Simulation summary

- diffusion of the pair of substitutional C and a vacancy on Si sites along the (211) twin boundary in C11b WSi2: r²SCAN (remark: not checked against measurements) point-defect segregation energy from bulk WSi$_2$ (negative if exothermic) -1.31 eV
- diffusion of the pair of substitutional Cl and a vacancy on Si sites along the coincidence interface of tetragonal WSi2(110) with Ti-terminated TiN(111), periodic interface cell with 4:9 surface cells, 0.2° between the lattices, TiN strain 1.2% × 0.4%: GGA-PBEsol (remark: the same calculation in r2SCAN missed its lab check; an idealized interface) point-defect segregation energy from bulk WSi$_2$ (negative if exothermic) -2.30 eV